crystal  system  theory  remark  result
amorphous In-Ga oxide (In:Ga = 2:1)  In atom (bonded to 5 O; to 4 O without the defect; 3.71 Å from the defect) at an O vacancy with one H 2.6 Å away (charge -1; as H on metal; the missing O was bonded to 2 In and 1 Ga; the metals nearest to the vacant site are In at 1.4 Å, In at 1.9 Å, Ga at 2.2 Å, In at 3.4 Å and In at 3.4 Å)  HSE06 on r2SCAN geometries  such values missed their lab check, which had only other elements; a learned potential made the glass; metals trap two of the electrons, and in HSE06 such forms are almost never as stable as charge +1  ¹¹⁵In quadrupole coupling C_Q (eQV_zz/h) 236 MHz
a-InGaZnO (In:Ga:Zn = 3:1:1)  In atom (bonded to 6 O; to 5 O without the defect; 2.48 Å from the defect) at interstitial H (charge -1; as a hydroxyl; nearest metals Ga at 2.4 Å, In at 2.5 Å, In at 2.6 Å, Ga at 2.9 Å and In at 3.1 Å)  HSE06 on r2SCAN geometries  such values missed their lab check, which had only other elements; a learned potential made the glass; it may ionize in a larger cell; metals trap two of the electrons, and in HSE06 such forms are almost never as stable as charge +1; includes a lasting rearrangement of the glass  ¹¹⁵In quadrupole coupling C_Q (eQV_zz/h) -106 MHz
a-InGaZnO (In:Ga:Zn = 10:1:1)  In atom (neighbours O at 2.13, 2.17, 2.27 and 2.34 Å; H at 1.84 and 1.87 Å; nearest metal In at 2.96 Å; 1.81 Å from the defect) at an O vacancy holding two H (charge 0; as two H on metals; the missing O was bonded to 2 In and 1 Ga; nearest metals In at 1.8 Å, In at 2.1 Å, Ga at 2.9 Å, In at 3.2 Å and In at 3.5 Å)  r2SCAN  such values missed their lab check, which had only other elements; a learned potential made the glass  ¹¹⁵In quadrupole coupling C_Q (eQV_zz/h) -234 MHz; electric-field-gradient (EFG) asymmetry η 0.23
amorphous In-Ga mixed oxide with a molar In-to-Ga ratio of 1:2  In atom (bonded to 5 O; to 6 O without the defect; 2.58 Å from the defect) at an O vacancy (charge 0; the missing O was bonded to 2 In and 2 Ga; nearest metals In at 1.8 Å, Ga at 2.1 Å, Ga at 2.1 Å, In at 2.6 Å and Ga at 3.3 Å)  LAK on r2SCAN geometries  such values missed their lab check, which had only other elements; a learned potential made the glass  ¹¹⁵In quadrupole coupling C_Q (eQV_zz/h) 324 MHz
amorphous In-Zn oxide (In:Zn = 5:1)  In atom (bonded to 6 O; 3.44 Å from the defect) at an O vacancy holding one H (charge +1; as H on metal; the missing O was bonded to 3 In and 1 Zn; nearest metals In at 2.1 Å, In at 2.2 Å, In at 2.6 Å, Zn at 3.3 Å and In at 3.4 Å)  r2SCAN  such values missed their lab check, which had only other elements; a learned potential made the glass  ¹¹⁵In quadrupole coupling C_Q (eQV_zz/h) 270 MHz; electric-field-gradient (EFG) asymmetry η 0.67
amorphous In-Zn mixed oxide with a molar In-to-Zn ratio of 2:1  In atom (bonded to 5 O; 2.42 Å from the defect) at interstitial H (charge -1; as a hydroxyl; nearest metals Zn at 2.2 Å, In at 2.3 Å, In at 2.4 Å, In at 2.6 Å and Zn at 2.7 Å)  HSE06 on r2SCAN geometries  such values missed their lab check, which had only other elements; a learned potential made the glass; it may ionize in a larger cell; metals trap two of the electrons, and in HSE06 such forms are almost never as stable as charge +1; includes a lasting rearrangement of the glass  ¹¹⁵In quadrupole coupling C_Q (eQV_zz/h) 238 MHz
amorphous In-Ga mixed oxide with a molar In-to-Ga ratio of 3:1  In atom (bonded to 5 O; to 6 O without the defect; 2.57 Å from the defect) at an O vacancy holding one H (charge -1; as H on metal; the missing O was bonded to 2 In and 2 Ga; nearest metals Ga at 1.8 Å, In at 2.3 Å, In at 2.6 Å, Ga at 3.4 Å and Ga at 3.5 Å)  r2SCAN  such values missed their lab check, which had only other elements; a learned potential made the glass; the structure isn't a minimum in HSE06; it may ionize in a larger cell; metals trap two of the electrons, and in HSE06 such forms are almost never as stable as charge +1; includes a lasting rearrangement of the glass; the sign means little, as η is near 1  ¹¹⁵In quadrupole coupling C_Q (eQV_zz/h) 213 MHz; electric-field-gradient (EFG) asymmetry η 0.97
amorphous In2O3  In atom (bonded to 5 O and 1 H; to 6 O without the defect; 2.20 Å from the defect) at an O vacancy holding one H (charge +1; as H on metal; the missing O was bonded to 4 In; nearest metals In at 2.0 Å, In at 2.1 Å, In at 2.2 Å, In at 2.9 Å and In at 3.5 Å)  LAK on r2SCAN geometries  such values missed their lab check, which had only other elements; a learned potential made the glass  ¹¹⁵In quadrupole coupling C_Q (eQV_zz/h) -214 MHz
a-InGaZnO (In:Ga:Zn = 3:2:1)  In atom (bonded to 6 O; to 5 O without the defect; 3.43 Å from the defect) at interstitial H (charge -1; as H on metal; nearest metals Zn at 1.6 Å, In at 1.9 Å, In at 2.8 Å, Ga at 3.1 Å and In at 3.4 Å)  HSE06 on r2SCAN geometries  such values missed their lab check, which had only other elements; a learned potential made the glass; usually not the lowest form at this charge; includes a lasting rearrangement of the glass  ¹¹⁵In quadrupole coupling C_Q (eQV_zz/h) -163 MHz
a-InGaZnO (In:Ga:Zn = 2:3:1)  In atom (bonded to 6 O; 3.03 Å from the defect) at interstitial H (charge -1; as H on metal; nearest metals In at 1.7 Å, In at 3.0 Å, Ga at 3.1 Å, Ga at 3.3 Å and Ga at 3.6 Å)  r2SCAN  such values missed their lab check, which had only other elements; a learned potential made the glass; usually not the lowest form at this charge  ¹¹⁵In quadrupole coupling C_Q (eQV_zz/h) 102 MHz; electric-field-gradient (EFG) asymmetry η 0.61